First-principles data

- antimony substituting for a threefold-coordinated silicon atom bonded to three nitrogen atoms close to the interface of SiO2 on Si3N4, 6.8 Å into the amorphous Si3N4 from interface 1: HISS (remark: one site in one model; not checked against measurements) passivation reaction energy (negative if exothermic) exchanging atoms with rhombohedral Sb and Si (Fermi level at mid-gap of amorphous Si3N4) 3.45 eV
- Si dangling bond (backed by two Si and one O) with Sb in place of the Si near the interface of HfO2/SiO2 on Si(001), 0.6 Å into the Si from interface 1, the upper (001) face of Si against SiO2: HISS (remark: one site in one model; not checked against measurements) passivation reaction energy (negative if exothermic) exchanging atoms with rhombohedral Sb and Si (Fermi level at mid-gap of Si) 0.23 eV